Calculated properties

[DD-r2SCAN + one-dimensional multiphonon theory with HSE06 coupling] c-silicon, Zn–Ga complex (Zn(Si)–Ga(Si)), net spin 1 μB at charge 0 and 0 μB at charge -1 (remark: depends on the cell's size; from an extrapolated curve; other routes probably dominate; such values missed their lab check badly, and real capture can be far faster): σp(T = 300 K) for direct multiphonon capture of a hole at a defect of charge -1 = 4.9e-16 cm²
[HSE06 + one-dimensional multiphonon theory] alpha-quartz silica [P3221, no. 154], S–F complex (S(O)–F(O)), net spin 1 μB at charge 0 and 0 μB at charge -1, in a metastable form at charge -1 (remark: one charge is never the lowest (negative U); one vibration describes it poorly; near or past the s-wave limit, so it only shows fast capture; depends on where the coupling is taken; such values missed their lab check badly, and real capture can be far faster): direct multiphonon electron capture cross-section at 300 K, charge state 0 = 8.6e-14 cm², direct multiphonon electron capture cross-section at 150 K, charge state 0 = 1.1e-13 cm², direct multiphonon electron capture cross-section at 450 K, charge state 0 = 7.9e-14 cm², direct multiphonon rate coefficient for electron capture at T = 300 K into the defect with initial charge q = 0 = 1.4e-06 cm³/s, Ea of the electron capture cross section around 300 K, defect initially in charge state 0 = -0.01 eV
[DD-r2SCAN + one-dimensional multiphonon theory with HSE06 coupling] zinc-blende GaAs [F-43m], Zn on Ga's site next to a vacancy of As, net spin 0 μB at charge +2 and 1 μB at charge +1 (remark: one charge is never the lowest (negative U); such values missed their lab check badly, and real capture can be far faster): σp(T = 300 K) for direct multiphonon capture of a hole at a defect of charge +1 = 5.7e-16 cm²
[DD-r2SCAN + one-dimensional multiphonon theory with HSE06 coupling] baddeleyite-type hafnium oxide, H–W complex (H(i)–W(Hf)), net spin 2 μB at charge -1 and 1 μB at charge -2, in a metastable form at charge -1 (remark: such values missed their lab check badly, and real capture can be far faster): direct multiphonon electron capture cross-section at 300 K, charge state -1 = 1.5e-17 cm²
[HISS + one-dimensional multiphonon theory with HSE06 coupling] wurtzite aluminum nitride [P63mc, no. 186], vacancy–Ga complex (V(Al)–Ga(Al)), net spin 2 μB at charge +1 and 3 μB at charge 0 (remark: may be a broken-symmetry spin state; the carrier changes its orbital on the way; such values missed their lab check badly, and real capture can be far faster): σp(T = 300 K) for direct multiphonon capture of a hole at a defect of charge 0 = 7.8e-17 cm²
[r2SCAN + one-dimensional multiphonon theory with HSE06 coupling] 3C-silicon carbide [F-43m, no. 216], Ir at the Si position (Ir(Si)), net spin 0 μB at charge +1 and 1 μB at charge 0 (remark: near or past the s-wave limit, so it only shows fast capture; such values missed their lab check badly, and real capture can be far faster): direct multiphonon electron capture cross-section at 300 K, charge state +1 = 2.5e-13 cm²
[r2SCAN + one-dimensional multiphonon theory with HSE06 coupling] monoclinic zirconia, Pt at the Zr position (Pt(Zr)), net spin 1 μB at charge +1 and 0 μB at charge 0 (remark: the host also self-traps holes; from an extrapolated curve; near or past the s-wave limit, so it only shows fast capture; such values missed their lab check badly, and real capture can be far faster): σp(T = 300 K) for direct multiphonon capture of a hole at a defect of charge 0 = 4.6e-15 cm²
[DD-r2SCAN + one-dimensional multiphonon theory with HSE06 coupling] cubic yttrium oxide, N at the O position (N(O)), net spin 0 μB at charge +1 and 1 μB at charge 0 (remark: one charge is never the lowest (negative U); the spin is unsure; a lower electronic state was found; the carrier changes its orbital on the way; one vibration describes it poorly; the host also self-traps holes; such values missed their lab check badly, and real capture can be far faster): σp(T = 300 K) for direct multiphonon capture of a hole at a defect of charge 0 = 9.6e-15 cm²
[HSE06 + one-dimensional multiphonon theory] cubic scandium oxide, H interstitial (H(i)), net spin 1 μB at charge 0 and 0 μB at charge -1 (remark: one charge is never the lowest (negative U); from an extrapolated curve; other routes probably dominate; depends on where the coupling is taken; such values missed their lab check badly, and real capture can be far faster): σp(T = 300 K) for direct multiphonon capture of a hole at a defect of charge -1 = 1.5e-15 cm², σp(T = 150 K) for direct multiphonon capture of a hole at a defect of charge -1 = 1.8e-15 cm², σp(T = 450 K) for direct multiphonon capture of a hole at a defect of charge -1 = 1.6e-15 cm², Cp (300 K, direct multiphonon capture, defect charge q = -1 before capture) = 6.6e-09 cm³/s, apparent activation energy Eσ for hole capture at charge -1, from the cross-section near 300 K = 0.00 eV
[HSE06 + one-dimensional multiphonon theory] zincite (zinc oxide), vacancy–Ag complex (V(O)–Ag(Zn)), net spin 0 μB at charge +1 and 1 μB at charge 0 (remark: one charge is never the lowest (negative U); other routes probably dominate; such values missed their lab check badly, and real capture can be far faster): σp(T = 300 K) for direct multiphonon capture of a hole at a defect of charge 0 = 1e-19 cm², σp(T = 150 K) for direct multiphonon capture of a hole at a defect of charge 0 = 2.4e-20 cm², σp(T = 450 K) for direct multiphonon capture of a hole at a defect of charge 0 = 2.9e-19 cm², Cp (300 K, direct multiphonon capture, defect charge q = 0 before capture) = 9.2e-13 cm³/s, apparent activation energy Eσ for hole capture at charge 0, from the cross-section near 300 K = 0.06 eV
[HSE06 + one-dimensional multiphonon theory] α-alumina [R-3c, no. 167], vacancy–La complex (V(O)–La(Al)), net spin 1 μB at charge +3 and 0 μB at charge +2 (remark: the repulsion is overstated; such values missed their lab check badly, and real capture can be far faster): σp(T = 300 K) for direct multiphonon capture of a hole at a defect of charge +2 = 2.6e-24 cm², σp(T = 450 K) for direct multiphonon capture of a hole at a defect of charge +2 = 7.6e-23 cm², Cp (300 K, direct multiphonon capture, defect charge q = +2 before capture) = 2e-17 cm³/s, apparent activation energy Eσ for hole capture at charge +2, from the cross-section near 300 K = 0.22 eV
[HISS + one-dimensional multiphonon theory with HSE06 coupling] wurtzite gallium nitride, H–O complex (H(i)–O(N)), net spin 1 μB at charge +1 and 0 μB at charge 0, in a metastable form at charge +1 (remark: one charge is never the lowest (negative U); the pair isn't bound at some charges; such values missed their lab check badly, and real capture can be far faster): σp(T = 300 K) for direct multiphonon capture of a hole at a defect of charge 0 = 2.3e-15 cm²